aminated (001)-oriented monoclinic HfO$_{2}$ with surface densities of 3.8 nm⁻² for bridging NH$_{2}$ and 3.8 nm⁻² for bridging OH, F atom (bonded to Si, and to Hf of the surface) of intact adsorbed SiF4, areal coverage of 0.95 per square nanometer / r2SCAN+rVV10 (remark: the surface is metastable, as it has a lower form) / r(F-Si) 1.81 Å / F–Hf bond length to the surface 2.24 Å / Δz above the uppermost heavy atom of the adsorbate-free surface 0.8 Å
α-cristobalite SiO$_{2}$(101) at a surface fluorine coverage of 4.9 nm⁻², surface F atom (bonded to Si, and to Ta of the adsorbate; 0.5 Å below the adsorbate-free surface's top heavy atom) beside intact adsorbed TaCl5, areal coverage of 0.61 per square nanometer / r2SCAN+rVV10 / r(F-Si) 1.60 Å / fluorine–tantalum bond distance to the adsorbate 2.50 Å
pristine TiN(100), F atom (bonded to Si, and to Ti of the surface; one of 2 alike) of intact adsorbed SiF2, areal coverage of 0.86 per square nanometer / r2SCAN+rVV10 / r(F-Si) 1.72 Å / F–Ti bond length to the surface 2.19 Å / Δz above the uppermost heavy atom of the adsorbate-free surface 2.0 Å
4H-silicon carbide, pair made of a vanadium-for-Si substitution and a F-for-C substitution, 4H polytype, charge state +3, point group Cs / HSE06 at r2SCAN's lattice / shortest F–Si bond length at the defect 1.823 Å